Simulation summary

| formula | system | functional | nearest-neighbour Br–Sb distance, charge state -1 [Å] | bromine displacement from the lattice site in the -1 charge state [Å] |
|---|---|---|---|---|
| orthorhombic Sb2Se3 | substitutional Br on the Se site, on the 4c site with 3 Sb neighbours at a mean 2.76 Å | r2SCAN+rVV10 | 2.94 | 0.10 |